A calcium-on-lanthanum substitution in La3HfSb5 [P63/mcm, hexagonal] (on 1 of 12 sublattice sites) was studied in HSE06 (remark: doubtful: the average over energy may be far from the value at the Fermi level itself, and can even change the other way), where its density of states N(E) averaged over approximately EF ± 0.4 eV equals 0.274 states/eV per atom.